First-principles data

1. B2AsP (P-4m2), 1 + 1 superlattice: r²SCAN optical absorption threshold at 10 per micron 3.646 eV, reflectance at 589 nm 27.45 %, real part of the complex refractive index at 589 nm 3.201, extinction coefficient at 589 nm 0.019, real part of the complex refractive index at 193 nm 2.996, extinction coefficient at 193 nm 3.905
2. SiGe (P2<sub>1</sub>), 2/2 superlattice: PBEsol optical absorption threshold at 10 per micron 1.216 eV, reflectance at 589 nm 63.93 %, real part of the complex refractive index at 589 nm 6.478, extinction coefficient at 589 nm 3.990, real part of the complex refractive index at 193 nm 0.685, extinction coefficient at 193 nm 2.659